Calculated properties

When Ru(cyclo[CH2CHCHCHCHCH])(CO)3* on the Ru(10-11) surface is calculated with r2SCAN+rVV10//rev-vdW-DF2 (remark: the same calculation in rev-vdW-DF2 missed its lab check; some starts fell apart, so it may be short-lived), the formation energy (against Ru(s), CH4(g), H2O(g) and H2(g)) is 8.61 eV. We ran RPBE//rev-vdW-DF2 on atomic H on CH2CHCH2-precovered Mo(110) (1.8 CH2CHCH2/nm²) (surface cell area 1.12 nm²) (remark: the same calculation in rev-vdW-DF2 missed its lab check on clean surfaces) and found that its formation energy (against H2(g)) is -0.63 eV and its change in adsorption energy from the clean surface (positive if weaker) is -0.05 eV. We ran r2SCAN on N on O's site in amorphous InGaZnO4 of low density (5.24 g/cm³) (at an O site originally bonded to Zn at 2.02 Å, Zn at 2.04 Å, In at 2.22 Å, In at 2.23 Å, Fermi level at the conduction band minimum, against ½N2 and ½O2) (remark: a learned potential made the glass; not checked against measurements, and a related check on crystals missed; a single hole may be bound too weakly; one site in one model) and found that its formation energy (charge 0) is 4.68 eV. When cyclo-CCCH2CH2CCHCHCH2 adsorbed on Rh(211) is calculated with rev-vdW-DF2 (remark: this method missed its lab check), the formation energy (against CH4(g) and H2(g)) is 6.88 eV.